Calculated properties

Calculations on Mg₂CdTe₂Se [Cmc2₁] with PBEsol yield a mean clamped-ion dielectric constant of 6.114 and a long-wavelength refractive index n_∞ averaged over polarisation directions of 2.473.

Calculations on Sr2PtI [P21/m] with PBEsol yield an E_f of -1.2 eV/atom.

Calculations on Cd2Zn2SeTe3 [P-4m2] with PBE0 yield a calculated minimum direct band gap of 2.219 eV.

Calculations on Zr₃NbN₄ (zirconium niobium nitride) [Pmm2] with mBEEF yield an electronic DOS in a window of about ±0.2 eV centered on the Fermi energy of 0.378 states/eV per atom.

Calculations on the Ba-Cu compound Ba₂Cu [I4/mmm] with rev-vdW-DF2 yield a volume of 40 A^3/atom.

Calculations on the Ti-Ir compound TiIr [Cmmm] ((001) in-plane biaxial strain of +1.5%, no out-of-plane cell relaxation) with optB86b-vdW yield an electronic DOS in a window of about ±0.2 eV centered on the Fermi energy of 0.816 states/eV per atom, an average band velocity magnitude at E_F of 3.444 10⁵ m/s, an energy difference ΔE with respect to the unstrained lattice of 10.75 meV atom⁻¹ and a direction-averaged in-plane stress σ_ip (positive for tension) of 7.735 GPa.

With HSE06, we obtain for the Li-Zr compound LiZr₃ [Cmcm] a volume of 22 A^3/atom.

Calculations on CuBaF₃ (copper barium fluoride) [Pm3̄m] with PET-MAD-S 1.6 (machine-learned potential) (remark: without LO-TO splitting) yield a highest-frequency Γ mode without LO–TO splitting of 366 cm^-1.

Calculations on CaSbAsO6 [P312] with mBJ (remark: doubtful) yield a hole eff. mass (directional harmonic avg.) of 4.870 m_e.

With LDA, we obtain for the Mg-Sc-Al compound MgSc₂Al [Fm3̄m] an elastic modulus C44 of 81.20 GPa, a Poisson's ratio (Hill) of 0.239, a longitudinal acoustic velocity (polycrystalline average) of 6.686 km/s, a shear sound speed (polycrystalline) of 3.913 km/s and an elastic-constant Debye temperature T_D of 479.3 K.

With PBEsol+SOC, we obtain for the Pt-Rh-Cu compound Pt₂RhCu₃ [P4/mmm] a magnetization M of 0.1 Bohr magnetons per atom.

With HSE06, we obtain for InAlB₂P₄ [Pmm2] (under 5 GPa pressure) a calculated minimum direct band gap of 1.005 eV.